Computed values

## cadmium mercury sulfide (Cd₂HgS₃) (No. 8), S-site Se (site 2 of 6), 1 in 18
PET-OMat-S (machine-learned potential) results
substitution energy: 0.04 eV

## cobalt rhodium arsenide (CoRhAs₂) (No. 11)
r2SCAN+rVV10 results
density of states within about 0.2 eV of the Fermi level: 0.585 states/eV per atom

## iron gallium germanide (Fe₅GaGe₂) (No. 139), neutral Fe vacancy (next to 8 Fe), 32-atom cell
GGA-PBEsol results
remark: doubtful
mean outward shift of the defect site's first shell of neighbours: 0.029 Å
largest shift of a host atom: 0.054 Å

## niobium manganese germanide (Nb₂Mn₃Ge) (No. 166)
SOGGA results
density of states within about 0.4 eV of the Fermi level: 1.044 states/eV per atom
spin polarisation near the Fermi level: 43.86 %
largest spin moment on one atom: 1.085 μB

## Sn₃Si₂GeN₈ (No. 8)
HSE06 results
longitudinal speed of sound in a polycrystal: 7.922 km/s
transverse speed of sound in a polycrystal: 4.452 km/s
elastic Debye temperature: 666.0 K

## Mg₂AuGa₂ intermetallic (No. 12), Au-site Hg, 1 in 6
GGA-PBEsol results
density of states within about 0.4 eV of the Fermi level: 0.304 states/eV per atom

## Ga₈Se₃S₅ (No. 1), neutral Ga vacancy (site 3 of 8), 32-atom cell, from the pure elements
HSE06+D3(BJ) results
remark: doubtful: it includes the strain energy of another functional's geometry
formation energy: 3.19 eV

## rubidium chloride (RbCl₂) (No. 139), Cl-site F (6-fold site), 1 in 20
r2SCAN+rVV10 results
substitution energy: -1.15 eV

## tantalum aluminum boride (TaAlB) (No. 63), (001) surface plane, 4.6 Å film
HISS results
work function: 4.18 eV

## Y₂Sc₃ intermetallic (No. 139), (110) surface plane, 7.1 Å film
GGA-PBEsol results
mean distance to the nearest neighbour: 3.128 Å
distance between the film's outermost nuclei: 4.814 Å
shortest distance between two atoms: 2.995 Å

## strontium chromium niobium oxide (Sr₂CrNbO₆) (No. 12), neutral O interstitial, 30-atom cell, from the pure elements
WC results
remark: not the ground state; doubtful: it includes the strain energy of another functional's geometry
formation energy: 1.38 eV

## Sc₈SiAs₃Te₄ (No. 166), neutral antisite As on the Sc sublattice (next to 3 As and 3 Te), 32-atom cell, from the pure elements
HSE06 results
remark: doubtful: it includes the strain energy of another functional's geometry
formation energy: 3.63 eV

## Zr₁₀Cu₄InGa intermetallic (No. 65)
PET-MAD-S 1.6 (machine-learned potential) results
remark: doubtful: it relaxed to a cell whose proportions differ from the given one's by over 8%
transverse speed of sound in a polycrystal: 1.970 km/s
elastic Debye temperature: 247.2 K

## CdI2-type HfTe₂, Hf-site Cd, 1 in 9
r2SCAN+D3(BJ) results
density of states within about 0.4 eV of the Fermi level: 0.276 states/eV per atom

## Ti2Cu3Al (P63/mmc)
r2SCAN+D3(BJ) results
net magnetic moment: 0.51 μB/atom

## BaAg2 (P6/mmm), (11-20) surface, 14.4 Å film
HSE12 results
work function: 2.82 eV

## V₂CoRu intermetallic (No. 123)
r2SCAN+rVV10 results
density of states within about 0.4 eV of the Fermi level: 0.786 states/eV per atom
spin polarisation near the Fermi level: 55.77 %
largest spin moment on one atom: 1.539 μB

## MnPd4 (I4/m), (110) surface, 8.6 Å film
r²SCAN results
remark: not the ground state
mean distance to the nearest neighbour: 2.687 Å
distance between the film's outermost nuclei: 7.588 Å
shortest distance between two atoms: 2.662 Å

## Ba₉Ga₄ intermetallic (No. 87)
GGA-PBEsol results
volume: 38.5 Å³/atom

## 2H-BaNiO₃, Ni-site Au, 1 in 6
r²SCAN results
calculated widest gap near the Fermi level: 1.178 eV
calculated gap between filled and empty levels: 0.000 eV

## TaTi₇Si₇Ge (No. 6), neutral Si vacancy (site 3 of 7), 32-atom cell, from the pure elements
GGA-PBEsol results
formation energy: 1.86 eV

## scandium hafnium nitride (ScHf₅N₅) (No. 2), N-site As (site 1 of 3), 1 in 15
BEEF-vdW results
density of states within about 0.4 eV of the Fermi level: 0.334 states/eV per atom

## platinum aluminum germanide (PtAl₄Ge) (No. 123), (101) surface plane, 6.9 Å film
HISS+SOC results
density of states within about 0.2 eV of the Fermi level: 0.135 states/eV per atom

## rubidium sodium magnesium oxide (RbNaMgO₂) (No. 15)
SevenNet-l3i5 (machine-learned potential) results
remark: without LO-TO splitting
highest zone-center phonon frequency: 537 cm-1